Compound & Symmetry & Method & Remark & E_form [eV per atom] \\
\hline
Rh2ZnMg & P4/mmm & MACE-MPA-0 (machine-learned potential) & - & -0.44 \\
HfV2TaC4 & Pmm2 & PBEsol & - & -0.61 \\
Ag2CdSnSTe3 & Cm & r2SCAN+SOC & doubtful: it includes the strain energy of another functional's geometry & -0.30 \\
Fe2Ni2In & R-3m & r²SCAN & - & 0.02 \\
HfZr3Pt2N2 & P3m1 & mBEEF & - & -1.29 \\
Zn4Se3Te & Cm & r2SCAN+SOC & doubtful: it includes the strain energy of another functional's geometry & -0.75 \\
HfThSi2O8 & I-4m2 & PBEsol & - & -3.33 \\
In3AlAs3Sb & Pmm2 & optB88-vdW & doubtful: it includes the strain energy of another functional's geometry & -0.23 \\
Cd3Zn5S5Se3 & P3m1 & PBEsol & - & -0.68 \\
Rb2NaInCl4 & P2/m & r2SCAN+SOC & - & -1.83 \\
NaIF6 & R-3 & RPA@r2SCAN & doubtful: it includes the strain energy of another functional's geometry & -1.84 \\
BaCaGeBi & Pmmm & PBEsol & - & -0.57 \\
LuTaS4 & P2/c & PBEsol & - & -1.35 \\
Ba2CaTa2O8 & R-3m & PBEsol & - & -2.95 \\
HfRh2Zn & P4/mmm & PBEsol & - & -0.82 \\
Sc2WB6 & P6/mmm & LDA & - & -0.88 \\
CsBa2TaO5 & Immm & r2SCAN+D3(BJ)-ATM & doubtful: it includes the strain energy of another functional's geometry & -2.96 \\
Zr3S2Se4 & P-3m1 & optB88-vdW & - & -1.52 \\
Zn4SSe3 & P-4m2 & LAK & doubtful: it includes the strain energy of another functional's geometry & -0.95 \\
VFeF6 & R-3 & r²SCAN & - & -2.96 \\
CsBeAs & C2/m & PBEsol & - & -0.43 \\
Ca2ZnO3 & P21/m & r²SCAN & - & -2.63 \\
ZrIrBi & F-43m & LDA & - & -0.70 \\
GaAlS3 & Cc & PBEsol & - & -0.88 \\
Pb4HgZnTe6 & P3m1 & SevenNet-l3i5 (machine-learned potential) & - & -0.26 \\
Ta2ZrV2N5 & P3m1 & r2SCAN+SOC & - & -1.28 \\
Si3Ge4 & R-3m & PBEsol & - & 0.02 \\
Cd4SnS4Te & R3m & AM05 & - & -0.45 \\
TiNb3S8 & C2/m & MACE-MPA-0 (machine-learned potential) & doubtful: it includes the strain energy of another functional's geometry & -1.04 \\
Hf4AuSnN2 & P-6m2 & r²SCAN & - & -1.15 \\
Cr3Si-type Nb3Si & - & TM & - & -0.47 \\
K2PbS2O8 & R-3m & PBEsol & - & -1.78 \\